r2SCAN meta-GGA predicts that MgGaF3 (magnesium gallium fluoride) [Pm-3m] has a total magnetic moment per atom of 0.0 μB/atom. r2SCAN meta-GGA gives BiNbMo4O16 (bismuth niobium molybdenum oxide) [Pma2] a total magnetic moment per atom of 0.0 μB/atom. r2SCAN meta-GGA gives Pd2S (palladium sulfide) [Pn-3m] a total magnetic moment per atom of 0.0 μB/atom. r2SCAN meta-GGA gives Ti7O11 [C2/m] (remark: the magnetic order is undecided) a total magnetic moment per atom of 0.0 μB/atom. r2SCAN+rVV10 gives AgAuSb2Te2 [Cc] a total magnetic moment per atom of 0.0 μB/atom. r2SCAN meta-GGA predicts that Ti2Cu3 [I4/mmm] (remark: the magnetic order is undecided) has a total magnetic moment per atom of 0.0 μB/atom. r2SCAN+U gives MgSi(BO3)2 [R-3] a total magnetic moment per atom of 0.0 μB/atom. r2SCAN meta-GGA predicts that Be4V2O9 (beryllium vanadium oxide) [P-4] has a total magnetic moment per atom of 0.0 μB/atom. r2SCAN meta-GGA predicts that TiW6Re3 intermetallic [R-3m] has a total magnetic moment per atom of 0.0 μB/atom. HSE06+D3 gives PtGa2Te4 [P-3m1] a total magnetic moment per atom of 0.0 μB/atom. r2SCAN+rVV10 gives HgZnBe2Te4 [I-4] a total magnetic moment per atom of 0.0 μB/atom. optB86b-vdW predicts that Cd(ClO4)2 [P-3m1] has a total magnetic moment per atom of 0.0 μB/atom. GGA-PBEsol gives YSc2Se3 (yttrium scandium selenide) [P-3m1] a total magnetic moment per atom of 0.0 μB/atom. r2SCAN meta-GGA gives Th2Ni2InBi intermetallic [I-42d] a total magnetic moment per atom of 0.0 μB/atom. r2SCAN+U gives Mn15WO32 (manganese tungsten oxide) [Fmmm] (remark: the magnetic order is undecided) a total magnetic moment per atom of 0.1 μB/atom. r2SCAN+rVV10 predicts that Y3N2 [R-3m] (remark: the magnetic order is undecided) has a total magnetic moment per atom of 0.0 μB/atom. r2SCAN+rVV10 predicts that BaGeO2 [Pnma] has a total magnetic moment per atom of 0.0 μB/atom. r2SCAN+rVV10 predicts that CdBi2 intermetallic [P21/c] has a total magnetic moment per atom of 0.0 μB/atom. r2SCAN+U gives Li2MnSi2O6 [Fdd2] a total magnetic moment per atom of 0.0 μB/atom. HSE06 hybrid DFT gives Ca3Al2C2O2 [R-3m] a total magnetic moment per atom of 0.0 μB/atom. HSE06 hybrid DFT gives NaSi2P3 [Cmc21] a total magnetic moment per atom of 0.0 μB/atom. r2SCAN+rVV10 gives Mg3Sb2 (magnesium antimonide) [I-42d] a total magnetic moment per atom of 0.0 μB/atom. r2SCAN+U gives K2Ti4O9 (potassium tetratitanate) [P21/m] a total magnetic moment per atom of 0.0 μB/atom. r2SCAN meta-GGA gives NaPb2LaSnSe5 [Cm] a total magnetic moment per atom of 0.0 μB/atom.